Calculated properties

gaseous ZrH3⁻, triplet, anion of: zirconium trihydride; ωB97X-D3(BJ) (remark: a ground state's spin is unsure); shortest center-to-ligand Zr-H distance: 1.960 Å; maximum Zr–H distance (central atom to ligand): 1.977 Å; smallest ∠(H–Zr–H): 107 °; θ_max(H–Zr–H): 122 °